1. orthorhombic IrPTe (Pbca, #61), p-type conduction: r²SCAN + SOC (remark: The undoped crystal's own electrons and holes change the coefficient by 10 μV/K or more up to 10¹⁸ per cm³ at 900 K, and the second set's often at heavier doping and lower temperature too. Those values hang on the gap, and on giving electrons and holes the same relaxation time. r2SCAN usually makes a gap too narrow. HSE06 gives these bands a gap of 1.54 eV) Seebeck coefficient at 300 K (doping 1e+18 per cm³) 552 μV/K, Seebeck coefficient at 300 K (doping 1e+19 per cm³) 356 μV/K, Seebeck coefficient at 300 K (doping 1e+20 per cm³) 176 μV/K, Seebeck coefficient at 300 K (doping 1e+21 per cm³) 50 μV/K
2. PbZrO3 (R-3), holes: HSE06 + SOC Seebeck coefficient at 300 K (doping 1e+18 per cm³) 478 μV/K, Seebeck coefficient at 300 K (doping 1e+19 per cm³) 284 μV/K, Seebeck coefficient at 300 K (doping 1e+20 per cm³) 116 μV/K, Seebeck coefficient at 300 K (doping 1e+21 per cm³) 36 μV/K
3. orthorhombic YRh3Si2 (Imma, #74), conduction-band electrons: r²SCAN + SOC (remark: The undoped crystal's own electrons and holes change the coefficient by 10 μV/K or more up to 10²¹ per cm³ at 300 K, up to 10²¹ at 600 K and up to 10²¹ at 900 K, and the second set's often at heavier doping and lower temperature too. Those values, of which some even have their sign reversed, hang on the overlap, and on giving electrons and holes the same relaxation time) Seebeck coefficient at 300 K (doping 1e+18 per cm³) 9 μV/K, Seebeck coefficient at 300 K (doping 1e+19 per cm³) 9 μV/K, Seebeck coefficient at 300 K (doping 1e+20 per cm³) 9 μV/K, Seebeck coefficient at 300 K (doping 1e+21 per cm³) 3 μV/K
4. chalcopyrite LiInTe2 (I-42d), holes: HSE06 + SOC Seebeck coefficient at 300 K (doping 1e+18 per cm³) 465 μV/K, Seebeck coefficient at 300 K (doping 1e+19 per cm³) 278 μV/K, Seebeck coefficient at 300 K (doping 1e+20 per cm³) 126 μV/K, Seebeck coefficient at 300 K (doping 1e+21 per cm³) 37 μV/K